First-principles data

Crystal & Case & Method & Remark & Result \\
\hline
Au substituting for Ni in amorphous Zr$_{61}$Ni$_{39}$ & mean over sites & RPBE on r2SCAN geometries & not checked against measurements; a learned potential made the glass; only 2 sites gave a value & E$_{sub}$ (vs. bulk Au and bulk Ni) -0.16 eV \\
Sb substituting for one Si atom at a depth of 4.1 Å in Si-terminated NbSi$_2$(10$\bar{1}$2) & - & r2SCAN+rVV10 on rescaled rev-vdW-DF2 geometries & the same calculation in rev-vdW-DF2 missed its lab check on pure metals & substitutional impurity formation energy (μ_Sb set by gaseous SbH$_3$ minus 3/2 H$_2$, μ_Si by bulk solid Si) 0.00 eV \\
single Ge dopant replacing a host atom 0.7 Å under the Mo(111) surface & - & r2SCAN+rVV10 on rescaled rev-vdW-DF2 geometries & the same calculation in rev-vdW-DF2 missed its lab check on pure metals & substitution energy of Ge for Mo relative to bulk Ge and bulk Mo -1.07 eV; segregation energy relative to the equivalent site 5.2 Å below the surface (negative if this site is favored) -1.46 eV \\
W on Ta's site in amorphous Ni50Ta50 & mean over sites & r2SCAN meta-GGA & not checked against measurements; a learned potential made the glass; only 2 sites gave a value & E$_{sub}$ (vs. bulk W and bulk Ta) 0.30 eV \\
Ge_Ti defect 1.0 Å beneath the Si-terminated (111) surface of C54-TiSi$_2$ & axes a < b < c, Ge relaxes off the site & RPBE on rescaled rev-vdW-DF2 geometries & the same calculation in rev-vdW-DF2 missed its lab check on pure metals; the clean surface is partly reconstructed & substitution energy of Ge for Ti relative to bulk Ge and bulk Ti 2.14 eV; segregation energy relative to the equivalent site 4.7 Å below the surface (negative if this site is favored) -2.06 eV \\
Hf substituting for Ta in amorphous Ta$_{36}$Si$_{14}$N$_{50}$ & mean over sites & PBEsol on r2SCAN geometries & not checked against measurements; a learned potential made the glass; only 1 site gave a value & E$_{sub}$ (vs. bulk Hf and bulk Ta) -0.62 eV \\
Ta in place of one Ni atom 4.2 Å below the Al/Ni-terminated NiAl(110) surface & - & r2SCAN+rVV10 on rescaled rev-vdW-DF2 geometries & the same calculation in rev-vdW-DF2 missed its lab check on pure metals & Ta-on-Ni substitutional formation energy E$_{form}$ with chemical potentials from the elemental solids (Ni ferromagnetic) 2.82 eV \\
I substituting for one Al atom at a depth of 1.1 Å in Al-terminated Al$_3$Ti(110) & I relaxes off the site & rev-vdW-DF2 & this method missed its lab check on pure metals & reaction energy for substituting I for Al, consuming HI(g) and yielding ½ H$_2$(g) and Al(s) 0.32 eV; segregation energy relative to the equivalent site 4.0 Å below the surface (negative if this site is favored) -1.73 eV \\
Cu in place of one Pt atom 1.0 Å below the Si-terminated PtSi(011) surface & axes b < a < c & rev-vdW-DF2 & this method missed its lab check on pure metals & substitution energy of Cu for Pt relative to bulk Cu and bulk Pt 1.42 eV; segregation energy relative to the equivalent site 4.0 Å below the surface (negative if this site is favored) 0.02 eV \\
Ru(10$\bar{1}$0) with one top-layer Ru atom replaced by Cl & Cl relaxes off the site & BEEF-vdW on rescaled rev-vdW-DF2 geometries & the same calculation in rev-vdW-DF2 missed its lab check on pure metals; metastable, as the impurity lies lower away from the site & reaction energy for substituting Cl for Ru, consuming HCl(g) and yielding ½ H$_2$(g) and Ru(s) -0.44 eV; segregation energy relative to the equivalent site 4.6 Å below the surface (negative if this site is favored) -4.99 eV \\
single Ru-for-Si substitution 4.4 Å under the mixed Co–Si termination of CoSi(100) & - & RPBE on rescaled rev-vdW-DF2 geometries & the same calculation in rev-vdW-DF2 missed its lab check on pure metals; the clean slab may be magnetic & substitution energy of Ru for Si relative to bulk Ru and bulk Si 2.62 eV \\
Ge in place of one Si atom in the top plane of the Si-terminated hexagonal MoSi2(10-11) surface & - & BEEF-vdW on rescaled rev-vdW-DF2 geometries & the same calculation in rev-vdW-DF2 missed its lab check on pure metals & substitution energy of Ge for Si relative to bulk Ge and bulk Si -0.27 eV; segregation energy relative to the equivalent site 4.5 Å below the surface (negative if this site is favored) -1.01 eV \\
C in place of one Co atom 3.8 Å below the Co/Si-terminated CoSi2(110) surface & - & rev-vdW-DF2 & this method missed its lab check on pure metals & formation energy of substitutional C from gaseous CH$_4$, yielding 2 H$_2$(g) and ferromagnetic bulk Co 4.15 eV \\
Mo in place of one Ti atom 4.2 Å below the Al-terminated γ-TiAl(110) surface & indices of the four-atom cell & RPBE on rescaled rev-vdW-DF2 geometries & the same calculation in rev-vdW-DF2 missed its lab check on pure metals & substitution energy of Mo for Ti relative to bulk Mo and bulk Ti 0.29 eV \\
S substituting for one Al atom in the top layer of Al/Ir-terminated IrAl(110) & S relaxes off the site & BEEF-vdW on rescaled rev-vdW-DF2 geometries & the same calculation in rev-vdW-DF2 missed its lab check on pure metals & formation energy of substitutional S on the Al site relative to H$_2$S(g) − H$_2$(g) and Al(s) 1.25 eV; segregation energy relative to the equivalent site 4.4 Å below the surface (negative if this site is favored) -3.12 eV \\
single Mn dopant replacing a host atom 3.7 Å under the Cu(110) surface & - & RPBE on rescaled rev-vdW-DF2 geometries & the same calculation in rev-vdW-DF2 missed its lab check on pure metals & ΔE$_{subst}$ with atomic Mn(g) as source and Cu(s) as sink -2.90 eV \\
single Ge-for-Ru substitution 2.1 Å under the mixed Al–Ru termination of RuAl(110) & - & r2SCAN+rVV10 on rescaled rev-vdW-DF2 geometries & the same calculation in rev-vdW-DF2 missed its lab check on pure metals; the slab may have a lower magnetic state & substitution energy of Ge for Ru relative to bulk Ge and bulk Ru 0.51 eV; segregation energy relative to the equivalent site 4.2 Å below the surface (negative if this site is favored) -0.44 eV \\
Ru in place of one Al atom 1.1 Å below the Al-terminated Al3Ta(110) surface & - & RPBE on rescaled rev-vdW-DF2 geometries & the same calculation in rev-vdW-DF2 missed its lab check on pure metals & substitution energy of Ru for Al relative to bulk Ru and bulk Al 0.47 eV; segregation energy relative to the equivalent site 4.0 Å below the surface (negative if this site is favored) -0.63 eV \\
Pt on Pd's site in amorphous Pd78Cu6Si16 & mean over sites & RPBE on r2SCAN geometries & not checked against measurements; a learned potential made the glass & E$_{sub}$ (vs. bulk Pt and bulk Pd) 0.00 eV \\
Sb in place of one Mo atom 0.6 Å below the Si-terminated Mo3Si(110) surface & Sb relaxes off the site & rev-vdW-DF2 & this method missed its lab check on pure metals & substitutional impurity formation energy (μ_Sb set by gaseous SbH$_3$ minus 3/2 H$_2$, μ_Mo by bulk solid Mo) -0.93 eV; segregation energy relative to the equivalent site 4.1 Å below the surface (negative if this site is favored) -2.50 eV \\
single Mo-for-Sc substitution 0.2 Å under the mixed Al–Sc termination of Al$_3$Sc(111) & - & RPBE on rescaled rev-vdW-DF2 geometries & the same calculation in rev-vdW-DF2 missed its lab check on pure metals & substitution energy of Mo for Sc relative to bulk Mo and bulk Sc 0.65 eV; segregation energy relative to the equivalent site 4.9 Å below the surface (negative if this site is favored) -0.68 eV \\
Ag substituting for one Si atom at a depth of 2.7 Å in Si-terminated IrSi(011) & axes b < a < c & r2SCAN+rVV10 on rescaled rev-vdW-DF2 geometries & the same calculation in rev-vdW-DF2 missed its lab check on pure metals & substitution energy of Ag for Si relative to bulk Ag and bulk Si 3.86 eV \\
Pd in place of one Si atom in the top plane of the Ni/Si-terminated NiSi(111) surface & axes b < a < c & r2SCAN+rVV10 on rescaled rev-vdW-DF2 geometries & the same calculation in rev-vdW-DF2 missed its lab check on pure metals & substitution energy of Pd for Si relative to bulk Pd and bulk Si 0.71 eV; segregation energy relative to the equivalent site 4.9 Å below the surface (negative if this site is favored) -0.74 eV \\
Ag substituting for Ta in amorphous Ta$_2$N & mean over sites & PBEsol on r2SCAN geometries & not checked against measurements; a learned potential made the glass & E$_{sub}$ (vs. bulk Ag and bulk Ta) 2.55 eV \\
single Ru dopant replacing a host atom 2.2 Å under the Ir(111) surface & - & RPBE on rescaled rev-vdW-DF2 geometries & the same calculation in rev-vdW-DF2 missed its lab check on pure metals & substitution energy of Ru for Ir relative to bulk Ru and bulk Ir -0.29 eV; segregation energy relative to the equivalent site 4.4 Å below the surface (negative if this site is favored) -0.12 eV \\
Ni in place of one Co atom 2.1 Å below the Al/Co-terminated CoAl(110) surface & - & BEEF-vdW on rescaled rev-vdW-DF2 geometries & the same calculation in rev-vdW-DF2 missed its lab check on pure metals & substitution energy (Ni taken from ferromagnetic solid Ni, Co returned to ferromagnetic solid Co) -0.22 eV; segregation energy relative to the equivalent site 4.1 Å below the surface (negative if this site is favored) -0.19 eV \\
C in place of one Pd atom in the top plane of the Pd(100) surface & C relaxes off the site & BEEF-vdW on rescaled rev-vdW-DF2 geometries & the same calculation in rev-vdW-DF2 missed its lab check on pure metals & E$_{sub}$ (C from CH$_4$(g) − 2 H$_2$(g), Pd to Pd(s)) 1.92 eV; segregation energy relative to the equivalent site 3.9 Å below the surface (negative if this site is favored) -0.54 eV \\
S in place of one Si atom in the top plane of the Si-terminated TaSi2(10-12) surface & S relaxes off the site & r2SCAN+rVV10 on rescaled rev-vdW-DF2 geometries & the same calculation in rev-vdW-DF2 missed its lab check on pure metals & formation energy of substitutional S on the Si site relative to H$_2$S(g) − H$_2$(g) and Si(s) -0.85 eV; segregation energy relative to the equivalent site 4.2 Å below the surface (negative if this site is favored) -1.62 eV \\
Li on W's site in amorphous WN & mean over sites & RPBE on r2SCAN geometries & not checked against measurements; a learned potential made the glass & E$_{sub}$ (vs. bulk Li and bulk W) -1.00 eV \\
single Sn dopant replacing a host atom 4.3 Å under the Rh(111) surface & - & rev-vdW-DF2 & this method missed its lab check on pure metals & formation energy of substitutional Sn on the Rh site (relative to bulk solid α-Sn and Rh) -0.41 eV \\
one Ga atom filling a single Cu vacancy 3.5 Å beneath the Al-terminated (001) facet of CuAl$_2$ (θ) & - & BEEF-vdW on rescaled rev-vdW-DF2 geometries & the same calculation in rev-vdW-DF2 missed its lab check on pure metals & substitutional impurity formation energy (μ_Ga set by gaseous GaH$_3$ minus 3/2 H$_2$, μ_Cu by bulk solid Cu) -0.52 eV \\
Ru/Si-terminated RuSi(110) (CsCl structure) with one Si atom at a depth of 4.2 Å replaced by Cu & - & rev-vdW-DF2 & this method missed its lab check on pure metals & substitution energy of Cu for Si relative to bulk Cu and bulk Si 1.40 eV \\